Formula, Symmetry, Theory, Result
BrI3Pu, "Imma, No. 74", r²SCAN+rVV10, occupied Br 4p band center relative to the valence band maximum -2.76 eV
CsLiSnS2, C2/m, r²SCAN+rVV10, occupied S 3p band center relative to the valence band maximum -2.16 eV
CuKNd2S4, "Cmcm, No. 63", DFT-r2SCAN, occupied S 3p band center relative to the valence band maximum -2.69 eV
BaGdAgSeS2, Cmcm, r²SCAN+rVV10, occupied Gd 4f band center relative to the valence band maximum -4.61 eV; per-atom electron population of the occupied Se(4p) states 5.0; occupied Se 4p band center relative to the valence band maximum -2.40 eV; per-atom electron population of the occupied S(3p) states 5.0; occupied S 3p band center relative to the valence band maximum -2.08 eV
Ac5RbSe8, "I-4, No. 82", r²SCAN+rVV10, occupied Se 4p band center relative to the valence band maximum -1.58 eV
Cl6HgInNa, "P-31c, No. 163", r²SCAN+rVV10, occupied Cl 3p band center relative to the valence band maximum -1.48 eV
Pu2Te6Tl3U, "C2/m, No. 12", r²SCAN+rVV10, occupied Te 5p band center relative to the valence band maximum -2.53 eV
Cu2PuRb2S4, "C2/m, No. 12", DFT-r2SCAN, occupied Pu 5f band center relative to the valence band maximum -1.43 eV; per-atom electron population of the occupied S(3p) states 4.8; occupied S 3p band center relative to the valence band maximum -3.05 eV
AuCl12Pb5, "C2/m, No. 12", r²SCAN+rVV10, occupied Cl 3p band center relative to the valence band maximum -2.79 eV
LiRb2Te2Tl, "Ibam, No. 72", r²SCAN+rVV10, occupied Te 5s band center relative to the valence band maximum -10.08 eV; per-atom electron population of the occupied Te(5p) states 5.0; occupied Te 5p band center relative to the valence band maximum -1.62 eV
Cl7Ge2Rb3, "I4/mmm, No. 139", r²SCAN+rVV10, occupied Cl 3p band center relative to the valence band maximum -3.87 eV
K3UI2Br6, C2/m, r²SCAN+U, occupied I 5p band center relative to the valence band maximum -0.24 eV; per-atom electron population of the occupied Br(4p) states 5.3; occupied Br 4p band center relative to the valence band maximum -2.38 eV
Br6Fr2KPu, "Fm-3m, No. 225", r²SCAN+U, occupied Br 4p band center relative to the valence band maximum -2.01 eV
Rb2Te2Yb, "Ibam, No. 72", r²SCAN+rVV10, occupied Te 5s band center relative to the valence band maximum -11.50 eV; per-atom electron population of the occupied Te(5p) states 4.9; occupied Te 5p band center relative to the valence band maximum -3.07 eV
ClISn, "Pnma, No. 62", r²SCAN+rVV10, occupied Cl 3p band center relative to the valence band maximum -2.90 eV
Cs2Se4SrU, "P2/m, No. 10", r²SCAN+rVV10, occupied Se 4p band center relative to the valence band maximum -2.19 eV
KAcSnS4, P21/m, r²SCAN+rVV10, occupied Sn 5s band center relative to the valence band maximum -8.21 eV; per-atom electron population of the occupied Sn(5p) states 2.0; per-atom electron population of the occupied S(3p) states 4.7; occupied S 3p band center relative to the valence band maximum -1.73 eV
Bi2NpTe6Tl3, "C2/m, No. 12", r²SCAN+rVV10, occupied Te 5p band center relative to the valence band maximum -2.32 eV
Br6CaKNp, "P-31c, No. 163", r²SCAN+U, occupied Br 4p band center relative to the valence band maximum -2.34 eV
CdRb2SiTe4, "I-42m, No. 121", r²SCAN+rVV10, occupied Te 5s band center relative to the valence band maximum -10.15 eV; per-atom electron population of the occupied Te(5p) states 4.7; occupied Te 5p band center relative to the valence band maximum -1.49 eV
TlFe2I8, C2/m, r²SCAN+U+rVV10, occupied I 5p band center relative to the valence band maximum -1.87 eV
BaGa2Se6Sn, "C2/c, No. 15", r²SCAN+rVV10, occupied Sn 5s band center relative to the valence band maximum -7.78 eV; per-atom electron population of the occupied Sn(5p) states 2.0; per-atom electron population of the occupied Se(4p) states 4.6; occupied Se 4p band center relative to the valence band maximum -2.01 eV
Br6Cs3Sb, "P4_2/m, No. 84", r²SCAN+rVV10, occupied Br 4p band center relative to the valence band maximum -1.73 eV
BeBr4RbTl, "P2_1/m, No. 11", r²SCAN+rVV10, occupied Br 4p band center relative to the valence band maximum -1.22 eV
CuLaMgSe3, "P2_1/m, No. 11", DFT-r2SCAN, occupied Se 4p band center relative to the valence band maximum -2.85 eV
KMnTe3Tm, "Cmcm, No. 63", r²SCAN+rVV10, occupied Te 5s band center relative to the valence band maximum -10.39 eV; per-atom electron population of the occupied Te(5p) states 4.8; occupied Te 5p band center relative to the valence band maximum -1.91 eV
Ag2GeS3, "Imm2, No. 44", DFT-r2SCAN, occupied S 3p band center relative to the valence band maximum -3.62 eV
Ag2CaCl8Np, "P2/m, No. 10", r²SCAN+rVV10, occupied Cl 3p band center relative to the valence band maximum -2.99 eV
AuFrTe3Th, "Cmcm, No. 63", r²SCAN+rVV10, occupied Te 5s band center relative to the valence band maximum -10.81 eV; per-atom electron population of the occupied Te(5p) states 4.6; occupied Te 5p band center relative to the valence band maximum -2.22 eV
Rb3Tl3ZnCl8, R-3m, r²SCAN+rVV10, occupied Zn 3d band center relative to the valence band maximum -5.13 eV; per-atom electron population of the occupied Cl(3p) states 5.6; occupied Cl 3p band center relative to the valence band maximum -1.56 eV
KTe3YZn, "Cmcm, No. 63", r²SCAN+rVV10, occupied Te 5s band center relative to the valence band maximum -10.58 eV; per-atom electron population of the occupied Te(5p) states 4.9; occupied Te 5p band center relative to the valence band maximum -1.96 eV
CsHgI6Sc, "C2, No. 5", r²SCAN+rVV10, occupied I 5p band center relative to the valence band maximum -1.35 eV